DFT results

According to vdW-DF3-opt1, Al₃Cu₂RhSc₂Zr (space group Amm2, #38) (remark: doubtful: it includes the strain energy of another functional's geometry) has a ΔE_mix vs. P-62m Zr₃RhCu₂Al₃ and P-62m Sc₃RhCu₂Al₃ of 10.97 meV/atom.